DFT results

clean Si(001)-2×1, band of the wag of SiH2 bonded to C and Ge (mixed with the rock of CH3 bonded to Si; one mode per cell) at the reacting site after the step SiH3CH3(g) → SiH2CH3* + H* (at neighbouring atoms of two dimers in one row (bare Si and bare Ge)), 2.4 nm² cell
functional: DFT-PBEsol
remark: the product may have lower forms
harmonic wavenumber: 636 cm-1

β-Si3N4(0001) with 6.0 NH2/nm² and 6.0 NH/nm², band of the N-H stretch of hydrogen-bonded NH bonded to two Si (the lower in wavenumber of 2 such; one mode per cell) at the reacting site after the step N-H* + SiMe3Cl → N-SiMe2Cl* + CH4, 1.5 nm² cell
functional: DFT-PBEsol
remark: not checked against measurements; the product may have lower forms
infrared intensity (per cell, field normal to the surface): 110 km/mol

a free-standing (100) film of 6 cation layers cut from antipolar orthorhombic (Pbca) HfO2, indexed on a 10.0 × 5.2 × 5.0 Å cell, with 3 H2O taken up on each face per 26 Å² cell
functional: one-shot HSE06 on r²SCAN+rVV10 orbitals and geometries
remark: this method missed its lab check; some molecules are loosely bound and turn easily; sensitive to the arrangement of H; the k-mesh can miss a band edge
ionisation energy (from the bulk band edge, mean of both faces): 8.66 eV

Σ57 (227)[1-10] symmetric tilt grain boundary in CsCl-type IrAl
functional: PBEsol + Landauer transport
remark: the same calculation in r2SCAN missed its lab check on pure metals' clean boundaries; may not be converged
specific resistance: 6.82 fΩ m²
mean electron reflection probability: 69.3 %
Landauer conductance per area: 0.1015 ×10¹⁵ S/m²